RuO2 (Pa-3); revTPSS; mean density of states in a window of roughly ±0.4 eV centred on E_F: 0.527 states/eV per atom
CdMgMo6 (P-4m2), (2+2) SL; OFR2 (remark: doubtful: the average over energy may be far from the value at the Fermi level itself, and can even change the other way); mean density of states in a window of roughly ±0.4 eV centred on E_F: 0.773 states/eV per atom
BeCu2Se4Si (Amm2); SCAN; mean density of states in a window of roughly ±0.4 eV centred on E_F: 0.159 states/eV per atom
Mo2W2Ir2PtAg (Pm), 2 + 2 superlattice; DFT (PBEsol); mean density of states in a window of roughly ±0.4 eV centred on E_F: 0.572 states/eV per atom
Pt2Sc3 (P-3m1); DFT-LDA; mean density of states in a window of roughly ±0.4 eV centred on E_F: 0.629 states/eV per atom
LiAu2 (Fd-3m); rSCAN; mean density of states in a window of roughly ±0.4 eV centred on E_F: 0.260 states/eV per atom
HfTiO (P2/m), 1 + 1 superlattice; BEEF-vdW; mean density of states in a window of roughly ±0.4 eV centred on E_F: 0.372 states/eV per atom
Ti2ZnO (Cmcm); SG4; mean density of states in a window of roughly ±0.4 eV centred on E_F: 0.695 states/eV per atom
L21 Co2GaNb; WC; mean density of states in a window of roughly ±0.4 eV centred on E_F: 0.473 states/eV per atom; spin polarization near the Fermi level: 19.36 %; maximum site-projected spin moment: 0.983 μB; magneto-crystalline anisotropy energy per atom (positive values indicate an easy axis): 0.000 meV per atom; E_MCA/V (easy axis positive): 0.000 MJ/m³; m_L (most magnetic element): 0.039 μB
Ca2CuZn4Ge3 (P-4m2); DFT (r2SCAN); mean density of states in a window of roughly ±0.4 eV centred on E_F: 0.245 states/eV per atom
Al2Cu2HfNi2Zr (P-3m1), (2+2) SL; hybrid DFT (HSE06); mean density of states in a window of roughly ±0.4 eV centred on E_F: 0.362 states/eV per atom
TaNi4Zn (F-43m); HISS; mean density of states in a window of roughly ±0.4 eV centred on E_F: 0.511 states/eV per atom
Fe2RuRhPt2 (P4mm), 1 + 1 superlattice; DFT-LDA (remark: not the ground state); mean density of states in a window of roughly ±0.4 eV centred on E_F: 1.210 states/eV per atom; spin polarization near the Fermi level: 12.02 %; maximum site-projected spin moment: 2.239 μB; magneto-crystalline anisotropy energy per atom (positive values indicate an easy axis): 0.109 meV per atom; E_MCA/V (easy axis positive): 1.359 MJ/m³; m_L (most magnetic element): 0.059 μB
Nb3Sb (Pm-3n); OFR2; mean density of states in a window of roughly ±0.4 eV centred on E_F: 0.728 states/eV per atom
Co2FeGa2Ir2Zn (P4mm), (1+1) SL; DFT (r2SCAN); mean density of states in a window of roughly ±0.4 eV centred on E_F: 0.401 states/eV per atom; spin polarization near the Fermi level: -22.97 %; arithmetic mean of the Voigt and Reuss shear moduli: 99.22 GPa; polycrystalline Young's modulus (Hill): 257.0 GPa; highest Γ-point phonon frequency of the simulation cell: 281.1 cm⁻¹; maximum site-projected spin moment: 3.119 μB
CaIrPtSi2 (P4/nmm); r²SCAN+SOC; mean density of states in a window of roughly ±0.4 eV centred on E_F: 0.351 states/eV per atom